Calculated properties

trigonal TaWV2S8 (P3m1, no. 156) by r²SCAN+D3(BJ) => theoretical band gap 0.00 eV
rhombohedral MgHg4S4Se (R3m, no. 160) by DFT-PBEsol => theoretical band gap 0.00 eV
trigonal Cd3Zn3SeTe5 (P3m1, no. 156) by DFT-HSE06 => theoretical band gap 1.18 eV
tetragonal NaCuC2 (P4/mmm, no. 123) by GW (G0W0@r²SCAN) => theoretical band gap 2.04 eV
TaW3Mo4 (Pmmm), +0.75% biaxial strain in the (100) plane by LAK => theoretical band gap 0.00 eV
monoclinic Ta5Ge (P2/m, no. 10) by DFT (LDA) => theoretical band gap 0.00 eV
cubic LiHfIrGe (F-43m, no. 216), [001], [110] shear strain component = +1.5% by DFT-HSE06 => theoretical band gap 1.85 eV
tetragonal PbSiS4 (I-4, no. 82) by AM05 => theoretical band gap 0.95 eV